Simulation summary

crystal	symmetry	system	theory	remark	VBM depth below vacuum [eV]	measured
monoclinic PuNbO4	C2/c, No. 15	(010) surface plane	DFT-r2SCAN	-	4.68	-
monoclinic Cu2HgO4	C2/m, No. 12	(20-1) surface plane	DFT-r2SCAN	-	6.24	-
Ba4AlNbO8	Cmmm	(010) surface	DFT-r2SCAN	-	2.94	-
orthorhombic ZnInAlO4	Cmcm, No. 63	(110) surface plane	DFT-r2SCAN	-	6.40	-
Ba2ZnMoO6	Fm-3m	(110) surface	r2SCAN+rVV10	-	5.68	-
orthorhombic SnS (stannous sulfide)	Cmc21, No. 36	(010) surface plane	r2SCAN+rVV10	-	4.83	SnS (Pnma): ionisation energy 4.71 eV (single crystal, 300 K, XPS)
Ga2O3	Pbcn	(210) surface	DFT-r2SCAN	-	7.72	-
tetragonal LaZn2PN4	I-42m, No. 121	(102) surface plane	r2SCAN+rVV10	-	4.28	-
PbAlIO6	P312	(0001) surface	r2SCAN+rVV10	-	5.73	-
rhombohedral Ca3UO6 (tricalcium uranate)	R-3, No. 148	(01-12) surface plane	DFT-r2SCAN	-	4.63	-
tetragonal PbPr2Se4	I-42d, No. 122	(100) surface plane	r2SCAN+rVV10	4f levels left out	5.08	-
cubic Au2S (digold sulfide)	Pn-3m, No. 224	(110) surface plane	DFT-r2SCAN	-	5.94	-
monoclinic Y2OS2	P21/c, No. 14	(10-2) surface plane	DFT-r2SCAN	-	5.87	-
Ba3In2P4	C2/c	(101) surface	r2SCAN+rVV10	-	3.62	-
rhombohedral MgTiF6 (magnesium fluorotitanate)	R-3, No. 148	(01-12) surface plane	r2SCAN+U+rVV10	-	10.40	-
orthorhombic MgGa2SnN4	Pmn21, No. 31	(110) surface plane	r2SCAN+rVV10	-	5.45	-
monoclinic PbSc2Te4	C2/m, No. 12	(100) surface plane	r2SCAN+rVV10	-	4.30	-
orthorhombic CdInAsS	Pca21, No. 29	(010) surface plane	DFT-r2SCAN	-	5.47	-
tetragonal ordered Mg0.8Cd0.2Te	I-4, No. 82	(120) surface plane	r2SCAN+rVV10	-	5.98	-
Ag3TaTe4	P-43m	(100) surface	r2SCAN+rVV10	-	4.45	-
ScInS3	Cmc21	(010) surface	r2SCAN+rVV10	-	7.08	-
chalcopyrite silver aluminium diselenide	-	(110) surface plane	DFT-r2SCAN	-	6.07	-
monoclinic YMoN3	C2/c, No. 15	(110) surface plane	r2SCAN+rVV10	-	5.46	-
tetragonal CuGa3As2Se2	P-4m2, No. 115	(001) surface plane	r2SCAN+rVV10	-	5.80	-